* YAgSe2 (space group P-3m1), (11-20) surface, 8.0 Å film: optB88-vdW calculated lowest direct band-gap energy E_dir 1.842 eV
* Ba2AlSiP (space group P21/m), (010) surface, 13.0 Å film: r2SCAN meta-GGA calculated lowest direct band-gap energy E_dir 0.497 eV